Formula & Space group & System & Method & Remark & Result \\
\hline
Ti3TaWC5 & R3m, no. 160 & neutral C monovacancy (V_C) (site 4 of 5), supercell of 40 atoms & r²SCAN & - & mean outward shift of the defect site's first shell of neighbours 0.068 Å; largest shift of a host atom 0.073 Å \\
α-Y2NCl3 & - & O at the Cl position (O_Cl) (3-fold site), 1-in-12 replacement & PBEsol & - & net spin moment of the cell 1 μB; largest spin moment on one atom 0.389 μB \\
trigonal BaSi2 & P-3m1, no. 164 & - & LDA & - & density of states within about 0.4 eV of the Fermi level 0.371 states/eV per atom \\
BaCuMnSe3 & Cmcm & (110) surface, 7.6 Å film & r²SCAN+rVV10 & - & density of states within about 0.2 eV of the Fermi level 0.293 states/eV per atom; spin polarisation near the Fermi level 98.58 %; largest spin moment on one atom 4.182 μB \\
CaCu2In & Pmma, no. 51 & - & r²SCAN & - & lattice constant a 5.151 Å; lattice constant b 4.102 Å; lattice constant c 7.226 Å; density 6.135 g/cm³; mean distance to the nearest neighbour 2.657 Å; shortest distance between two atoms 2.522 Å \\
SrMnF6 & R-3m, no. 166 & - & HISS & - & theoretical band gap 6.25 eV \\
Nb5Mo & Cmmm, no. 65 & - & PBEsol & - & density of states within about 0.4 eV of the Fermi level 1.170 states/eV per atom \\
SnPt2O6 & C2/m, no. 12 & 2D sheet, 1L nanosheet & r²SCAN+D3(BJ)-ATM & - & energy of formation -0.90 eV per atom \\
Nb6NiCu & I4/mmm & (100) surface, 4.6 Å film & WC & doubtful: it includes the strain energy of another functional's geometry & surface energy 2.38 J/m² \\
(11-20)-oriented BaPdGe2 surface & R-3m, no. 166 & 4.3 Å thick film & PBEsol & doubtful & density of states within about 0.2 eV of the Fermi level 0.536 states/eV per atom \\
(100)-oriented CaPtH4 surface & Immm, no. 71 & 11.6 Å thick film & r²SCAN+rVV10+SOC & - & electron affinity 3.67 eV \\
(100)-oriented SrInN surface & P4/nmm, no. 129 & 9.6 Å thick film & r²SCAN & - & mean distance to the nearest neighbour 2.208 Å; distance between the film's outermost nuclei 8.058 Å; shortest distance between two atoms 2.015 Å \\
Hf2Ge & I4/mcm & Ir substituting for Hf, 1 in 16 & HSE06 & - & substitution energy 1.34 eV \\
VZn2CdGa3 & C2/m, no. 12 & - & PBEsol & - & volume 16.4 Å³ per atom \\
TiMoN & P4/nmm, no. 129 & neutral N monovacancy (V_N), supercell of 24 atoms & PBEsol & - & density of states within about 0.4 eV of the Fermi level 0.545 states/eV per atom \\
LaPd3S4 & Pm-3n, no. 223 & P at the S position (P_S), 1-in-16 replacement & HSE06 & - & theoretical gap between filled and empty levels 0.000 eV \\
SrAgIn2Sn & I4mm, no. 107 & - & BEEF-vdW & doubtful: it includes the strain energy of another functional's geometry & energy of formation -0.28 eV per atom \\
CrRh6Sn & P4/mmm, no. 123 & - & PBEsol & - & density of states within about 0.4 eV of the Fermi level 0.864 states/eV per atom; spin polarisation near the Fermi level 12.47 %; largest spin moment on one atom 0.954 μB \\
BaYF5 & P4/mmm & Gd substituting for Y, 1 in 4 & TASK & - & net spin moment of the cell 7 μB; largest spin moment on one atom 6.754 μB \\
V3FeGaSe8 & R3m, no. 160 & - & PBEsol & - & density of states within about 0.4 eV of the Fermi level 0.474 states/eV per atom; spin polarisation near the Fermi level -16.21 %; largest spin moment on one atom 1.068 μB \\
(110)-oriented Zr3Au surface & P4/mmm, no. 123 & 6.8 Å thick film & MS-B86bl & doubtful: it includes the strain energy of another functional's geometry & surface energy 1.63 J/m² \\
(11-20)-oriented LiAgC2 surface & P-6m2, no. 187 & 3.8 Å thick film & r²SCAN & - & ionization potential 6.47 eV \\
PtCuAl & P-3m1 & - & PBEsol & - & density of states within about 0.4 eV of the Fermi level 0.339 states/eV per atom \\
(100)-oriented Cs2IrClBr5 surface & I4mm, no. 107 & 14.7 Å thick film & HSE06 & - & electron affinity 5.88 eV \\